{"formula": "Hf2Fe3As2", "sg": "R3m", "xc": "DSH", "calculated energy band gap [eV]": 1.00}
{"formula": "Ba2SrMgSe2S2", "sg": "#10", "case": "2 + 2 superlattice", "xc": "DFT-HSE06", "S–neighbour distance averaged over the 6 closest atoms [angstrom]": 3.044, "Se–neighbour distance averaged over the 6 closest atoms [angstrom]": 3.118}
{"formula": "Hf2CrZn", "sg": "P4/mmm", "xc": "DFT-PBEsol", "average volume per atom [A^3/atom]": 16.7}
{"formula": "CrMoP2", "sg": "P-6m2", "case": "2 + 2 superlattice", "xc": "RPA@r2SCAN", "formation energy [eV/atom]": -0.55}